Q: What does PBE+U give for the strontium lanthanum nickel oxide SrLa2Ni2O7 (I4/mmm)?
A: The volume is 12.8 Å³ per atom.